- sliding parallel WSi2N4 bilayer, from AbBcBbA BcCaCcB to AbBcBbA CaAbAaC stacking, compressive normal stress of 4 GPa across the layers, letters run bottom to top, capital letters denote anions: r2SCAN+rVV10 (remark: not checked against measurements) 2D elastic constant C11 of one layer 601.3 N/m, 2D elastic constant C12 of one layer 168.4 N/m
- a parallel bilayer of GaS sliding from AbbA BccB to AbbA CaaC stacking, at +2% biaxial strain, sites lettered from the bottom, anions in capitals: DFT-LDA (remark: not checked against measurements) 2D elastic constant C11 of one layer 81.5 N/m, 2D elastic constant C12 of one layer 16.5 N/m